amorphous InGaZnO4 with a low mass density of 5.53 g cm⁻³, O atom (bonded to 2 In and 2 Zn; 2.53 Å from the defect) at an O vacancy (charge 0; the missing O was bonded to 2 In and 2 Zn; nearest metals In at 1.6 Å, In at 1.9 Å, Zn at 2.4 Å, Zn at 3.1 Å and Ga at 3.6 Å)
functional: LAK on r2SCAN geometries
remark: such values missed their lab check; a learned potential made the glass
¹⁷O quadrupolar coupling constant C_Q: -1.46 MHz